DFT results

## ordered MgS₀.₅Te₀.₅ (R3m), shear strain of +4.5% between the [1-100] and [0001] directions
HLE17 results
theoretical energy gap: 2.44 eV

## PdNiO₂ (R-3m)
DFT (r2SCAN) results
theoretical energy gap: 0.00 eV

## tungstenite (WS₂) (P6₃/mmc)
DFT (r2SCAN) results
theoretical energy gap: 1.23 eV
measured: band gap 1.35 eV (layer-type)

## GaSnSe3 (P-31m), +0.75% biaxial strain in the (0001) plane
mTASK results
theoretical energy gap: 0.71 eV

## LiNbO3-type ZnGeO₃, ε_[11-20] = -2%, uniaxial
DFT (LDA) results
theoretical energy gap: 1.89 eV

## LaLuNi6Cu4 (P6/mmm)
hybrid DFT (HSE06) results
theoretical energy gap: 0.00 eV

## NaCaBN₂ (I-4m2)
hybrid DFT (HSE06) results
theoretical energy gap: 3.01 eV

## NbCu₂Al (P6₃/mmc)
r2SCAN-L results
theoretical energy gap: 0.00 eV

## PdSe₂Br₆ (P-1), at a pressure of 2 GPa
r2SCAN+rVV10 results
theoretical energy gap: 1.12 eV

## KAlSeTe (I2₁2₁2₁), ε_[010] = +1.2%, uniaxial
hybrid DFT (HSE06) results
theoretical energy gap: 3.36 eV

## YAu₂AgGa₂ (P-3m1)
hybrid DFT (HSE06) results
theoretical energy gap: 0.00 eV

## MoGe2 (Fddd), on the lattice of TiGe2
vdW-DF2 results
theoretical energy gap: 0.00 eV
measured: unstrained MoGe2 (phase not stated): band gap 0 eV (metallic, no gap)